- bare tungsten(110), reaction Hf(NMe2)4 → Hf(NMe2)3* + NMe2* (Hf(NMe2)4 = tetrakis(dimethylamido)hafnium) at a full inhibitor layer of ethanol (bound by EtOH → C2H5O* + ½ H2; 6.7 per nm²), lateral cell area: 1.48 nm²: r2SCAN+rVV10 (remark: the inhibitors move aside, over an unknown barrier) reacting Hf-N distance at the transition state 2.80 Å, reacting N-W distance at the transition state 3.21 Å
- gaseous SeOF2, name: difluorooxoselenium: ωB97M-V without VV10//ωB97X-D3(BJ) dipole moment 2.93 D
- otherwise clean silicon (001)-(2×1) surface, reaction F* + H* → HF(g) (recombinative desorption) at the two atoms of one dimer (Ge-F and Ge-H), 2.36 nm² slab cell: r2SCAN+rVV10 (remark: this method missed its lab check on barriers) activation barrier 1.71 eV, reverse barrier (from the adsorbed products) 0.37 eV
- amorphous form of InGaZnO4, Ga atom (neighbours O at 1.89, 1.90, 1.98 and 2.08 Å; H at 1.69 Å; nearest metal Ga at 3.09 Å; 1.69 Å from the defect) at an O vacancy holding two H (charge +2; as one H on metal and a hydroxyl; the missing O was bonded to 1 In and 2 Ga; nearest metals Ga at 1.9 Å, Ga at 2.1 Å, In at 2.3 Å, Zn at 2.9 Å and Zn at 3.1 Å): LAK on r2SCAN geometries (remark: such values missed their lab check; a learned potential made the glass; includes a lasting rearrangement of the glass) quadrupole coupling C_Q of ⁷¹Ga 23.4 MHz, field-gradient asymmetry η 0.56
- Ga-Zn-O in the amorphous phase (Ga:Zn at. ratio 5:1), Ga atom (bonded to 5 O; 3.37 Å from the defect) at interstitial H (charge -1; as a hydroxyl; nearest metals Ga at 2.4 Å, Ga at 2.4 Å, Zn at 2.9 Å, Ga at 2.9 Å and Ga at 3.3 Å): r²SCAN (remark: not checked against measurements; a learned potential made the glass; metals trap two of the electrons, and in HSE06 such forms are almost never as stable as charge +1; without the cell's charged background, about 0.2 eV higher per unit of positive charge; with the core hole its sign may differ) initial-state Ga 1s binding-energy shift (relative to its element's mean in the defect-free film) 0.25 eV, initial-state Ga 1s binding-energy shift (relative to the same atom without the defect) 0.06 eV
- Mo_ad on the Si-terminated tetragonal MoSi2(112) slab already carrying Si adatoms at an areal density of 7.3 nm⁻², simulation cell of 1.24 nm² in the surface plane: rev-vdW-DF2 (remark: this method missed its lab check on clean surfaces; the search may have missed a lower arrangement of the layer) formation energy (against Mo(s)) -0.03 eV, change in adsorption energy from the clean surface (positive if weaker) -0.73 eV
- fivefold site on the (01-12) surface of GaF3, reaction Ga* + 3 F* + Al(CH3)3(g) → Ga vacancy + GaF2(CH3)(g) + AlF(CH3)2(g) at a top Ga atom (originally bonded to 5 F), lateral cell area of 2.01 nm²: RPBE//r2SCAN+rVV10 (remark: r2SCAN+rVV10 missed its lab check on which materials etch) overall reaction energy per atom removed 0.72 eV
- amorphous Ga-Zn oxide (Ga:Zn = 1:1), Zn atom (neighbours O at 1.98, 2.00, 2.04 and 2.05 Å; H at 2.03 Å; nearest metal Ga at 2.82 Å; 1.9 Å from the defect) at an O vacancy holding one H (charge 0; as H on metal; the missing O was bonded to 2 Ga and 1 Zn; nearest metals Zn at 1.9 Å, Ga at 1.9 Å, Ga at 2.3 Å, Zn at 3.3 Å and Ga at 3.3 Å): LAK on r2SCAN geometries (remark: not checked against measurements; a learned potential made the glass; the isotropic part lacks core polarization; this form is never the stable one in HSE06) isotropic ⁶⁷Zn hyperfine coupling 8.9 MHz, principal ⁶⁷Zn hyperfine value (smallest in size) 7.7 MHz, principal ⁶⁷Zn hyperfine value (middle in size) 8.1 MHz, principal ⁶⁷Zn hyperfine value (largest in size) 11.0 MHz
- the gas-phase reaction ZnHBr → ZnBr + H: a collision-limit estimate on ωB97M-V//PBE0-D3(BJ) (remark: not checked against measurements) log10 of an upper bound on the high-pressure rate constant in s⁻¹ (200 °C) -20.0, log10 of an upper bound on the high-pressure rate constant in s⁻¹ (300 °C) -13.6, log10 of an upper bound on the high-pressure rate constant in s⁻¹ (400 °C) -9.2
- Ta (No. 229), C atoms randomly occupying interstitial sites, 6.0 for every 100 atomic sites of the perfect crystal: PBEsol typical distance from C to the nearest C 4.18 Å, typical distance from C to the nearest Ta 2.05 Å, typical distance from Ta to the nearest Ta 2.77 Å
- SiH2Cl2 adsorbed on the Si-terminated C54 TiSi2(111) surface: detailed balance with unit sticking on optB88-vdW//rev-vdW-DF2 (remark: the same calculation in rev-vdW-DF2 missed its lab check on binding energies; some starts fell apart, so it may be short-lived) log10 of the desorption rate constant in s⁻¹ (200 °C) 12.0, log10 of the desorption rate constant in s⁻¹ (300 °C) 12.7, log10 of the desorption rate constant in s⁻¹ (400 °C) 13.1
- (10-14)-oriented MnCl2 surface, reaction Mn* + 2 Cl* + 2 CH4(g) → Mn vacancy + Mn(CH3)2(g) + 2 HCl(g) at a top Mn atom (originally bonded to 5 Cl), lateral cell area of 1.58 nm²: rev-vdW-DF2//r2SCAN+rVV10 (remark: r2SCAN+rVV10 missed its lab check on which materials etch) overall reaction energy per atom removed 6.63 eV
- an O vacancy near the interface of amorphous HfO2 on amorphous In2O3, 6.5 Å into the amorphous In2O3 from interface 2, total charge +1, reaction: H in the O vacancy → the vacancy + H on a nearby anion: HSE06 + transition-state theory with a kT/h prefactor (remark: one path at one site in one model; not checked against measurements) log10 of the zero-point-corrected forward rate per second (at 125 °C) -3.1, log10 of the zero-point-corrected forward rate per second (at 400 °C) 3.6, log10 of the zero-point-corrected reverse rate per second (at 125 °C) -11.9, log10 of the zero-point-corrected reverse rate per second (at 400 °C) -1.6
- LaSnZn (No. 194), r2SCAN-optimized geometry: PBEsol + Boltzmann transport with a constant relaxation time (remark: the same calculation in r2SCAN missed its lab check on Hall coefficients for a constant mean free path; the mean Hall coefficient's sign depends on the scattering that is assumed) ordinary weak-field Hall coefficient at 295 K (negative if electron-like) (field along a) -0.157 ×10⁻¹⁰ m³/C, ordinary weak-field Hall coefficient at 295 K (negative if electron-like) (field along c) 18.8 ×10⁻¹⁰ m³/C, ordinary weak-field Hall coefficient at 295 K (negative if electron-like) (averaged over directions) 6.16 ×10⁻¹⁰ m³/C
- amorphous In-Ga-Zn-O (In:Ga:Zn = 1:1:2), O atom (neighbours Zn at 1.90 Å (which has 3 O), Zn at 1.98 Å (4 O), Zn at 2.00 Å (4 O), In at 2.24 Å (6 O); 2.55 Å from the defect) at an O vacancy (charge +2; the missing O was bonded to 2 In and 2 Zn; nearest metals Zn at 2.1 Å, In at 2.1 Å, In at 2.5 Å, Zn at 2.7 Å and Zn at 3.3 Å): r2SCAN ΔSCF (remark: not checked against measurements; a learned potential made the glass; without the cell's charged background, about 0.2 eV higher per unit of positive charge) core-level O 1s binding-energy shift (relative to its element's mean in the defect-free film) 0.30 eV
- the gas-phase dissociative ionization e⁻ + TiF4(AsH3) → TiF3(AsH3)⁺ + F + 2 e⁻: ωB97M-V//ωB97X-D3(BJ) (remark: not checked against measurements) thermochemical threshold energy at 0 K 12.87 eV
- unimolecular decomposition of CClBrI2(g) to CBrI2(g) and Cl(g): ωB97M-V//ωB97X-D3(BJ) (remark: not checked against measurements) bond dissociation energy at 0 K 2.88 eV
- aqueous [Co(NH3)(OH)(H2O)4]⁺, octahedral, quartet: B3LYP-D4/C-PCM with no outer waters (remark: a structure keeps a stray imaginary mode) O-H bond length of the most positive H 0.971 Å, zero-point energy 384.9 kJ/mol, coordination number of Co 6
- CH3CNHCH2(ads) → CH3CNHCH(ads) + H(ads) on the Ru(0001) surface: harmonic transition-state theory on r2SCAN+rVV10//rev-vdW-DF2 (remark: the same calculation in rev-vdW-DF2 missed its lab check on barriers) log10 of the forward rate constant in s⁻¹ (200 °C) 9.9, log10 of the forward rate constant in s⁻¹ (300 °C) 10.6, log10 of the forward rate constant in s⁻¹ (400 °C) 11.1, log10 of the backward rate constant in s⁻¹ (300 °C, per site at unit coverages) 7.4
- free-standing 2H-MoSe2 monolayer with an adsorbed Au atom: r2SCAN+rVV10 (remark: not checked against measurements) binding energy of the free neutral atom to the sheet (positive if bound) 1.04 eV
- Mo(321): cyclo[C(CHCH2)CHCHCHCHCH]* → cyclo[C(CHCH)CHCHCHCHCH]* + H*: r2SCAN+rVV10//rev-vdW-DF2 (remark: the same calculation in rev-vdW-DF2 missed its lab check) activation barrier from the adsorbed reactant 0.88 eV, energy of the transition state relative to the gas-phase reactant -3.57 eV
- surface reaction C2H5* → CH3CH* + H* on the Si-terminated IrSi(011) surface (axes b < a < c): r2SCAN+rVV10//rev-vdW-DF2 (remark: the same calculation in rev-vdW-DF2 missed its lab check) activation barrier from the adsorbed reactant 1.02 eV
- gas-phase EI fragmentation NbOF2 + e⁻ → [NbOF]⁺ + F + 2e⁻: CCSD(T)//ωB97X-D3(BJ) (remark: not checked against measurements; some of this molecule's thresholds have a large triples correction) thermochemical threshold energy at 0 K 14.41 eV
- amorphous In-Ga-Zn oxide (In:Ga:Zn = 5:1:6), O atom (bonded to 2 In and 1 Zn; to 2 In, 1 Ga and 1 Zn without the defect; 1.78 Å from the defect) at an O vacancy (charge +2; the missing O was bonded to 2 In and 2 Zn; nearest metals Zn at 1.9 Å, In at 2.2 Å, In at 2.3 Å, Zn at 2.6 Å and Ga at 3.2 Å): r²SCAN (remark: not checked against measurements; a learned potential made the glass; without the cell's charged background, about 0.2 eV higher per unit of positive charge; with the core hole its sign may differ) initial-state O 1s binding-energy shift (relative to its element's mean in the defect-free film) -0.01 eV, initial-state O 1s binding-energy shift (relative to the same atom without the defect) -0.09 eV
- a-Al2O3 (7.2 OH/nm²), reaction O-H* + Mo(MeCp)(CO)2(NO) → O-Mo(CO)2(NO)* + MeCpH (Mo(MeCp)(CO)2(NO) = dicarbonyl(methylcyclopentadienyl)(nitrosyl)molybdenum) at a full inhibitor layer of acetylacetone (enol) (bound by Hacac + OH* → C5H7O2* + H2O; 3.6 per nm²), less one molecule per cell,, 1.11 nm² slab cell, gas phase at 10 Pa: transition-state theory on HSE06-D3(BJ)//r2SCAN+rVV10 (remark: not checked against measurements; one patch of a glass that a learned potential made; the slab has a lower form; with estimated vibrations) Arrhenius activation energy of the reaction from the adsorbed state (250 °C) 1.97 eV, log10 of the rate constant of the reaction from the adsorbed state in s⁻¹ (250 °C) -7.2, log10 of the reverse rate constant in s⁻¹ (250 °C) 7.9, log10 of the reaction probability per collision (250 °C) -19.7
- aqueous conversion of [NbO(C2O4)(OH)(H2O)2] (octahedral, singlet, ligand bound by 2 carboxyl O) to [NbO(C2O4)(OH)(H2O)3] (pentagonal bipyramidal, singlet, ligand bound by 2 carboxyl O), balanced by liquid water; ligand, in any protonation state: oxalate: ωB97M-V/SMD//B3LYP-D4 with 12 explicit outer waters and a learned potential's vibrations (remark: not checked against measurements; unsure by about 10 kJ/mol) standard Gibbs energy change at 25 °C 10.0 kJ/mol
- polar orthorhombic (space group No. 29, Pca2_1) ZrO2 containing Mo on 12.5% of cation sites and compensating cation-site vacancies on 6.25% of cation sites, stress-free, single Zr26Mo4O64 special quasirandom structure, collective polarization reversal through the nonpolar tetragonal intermediate: HSE06 on r2SCAN+rVV10 geometries (remark: the tetragonal structure is distorted) calculated band gap (at the transition state) 2.5 eV
- single Ag atom on freestanding monolayer h-BN with a tetravacancy (one N and its three nearest neighbours missing), landing site, 68 atoms in the sheet supercell: r2SCAN+rVV10 highest filled level relative to the vacuum (on the atom's side) -5.94 eV, lowest empty level relative to the vacuum (on the atom's side) -5.22 eV
- AsIn (No. 216), 1/2[1-10](111) slip, shuffle-set slip, 2×10²⁰ conduction electrons per cubic centimeter: r²SCAN slip vector length 4.320 Å
- reaction 8 Mo(s) + Zn(C2H5)2(g) → 4 Mo2C(s) + Zn(s) + 5 H2(g): optB88-vdW//rev-vdW-DF2 (remark: this method missed its lab check, putting depositions too far uphill) electronic reaction energy -1.65 eV, reaction free energy with each gas at 1 bar (200 °C) -4.67 eV, reaction free energy with each gas at 1 bar (300 °C) -5.07 eV, reaction free energy with each gas at 1 bar (400 °C) -5.50 eV
- an adatom of In on free-standing monolayer 1T-SnS2: r2SCAN+rVV10 most stable charge with Fermi level in mid gap 1 e
- Si(100)-(2×1):F with one F on each dimer atom, etch step (*Si)SiF3 → *SiF + SiF2(g) (SiF2 leaving; once the site has reacted with 2 F2; Ge in place of one of the site's Si neighbours), lateral cell area of 1.18 nm²: RPBE//r2SCAN+rVV10 (remark: r2SCAN+rVV10 missed its lab check on barriers) activation barrier 1.95 eV, reverse barrier (from an intermediate) -0.02 eV, overall barrier (largest rise from any state to a later one, desorption included) 2.01 eV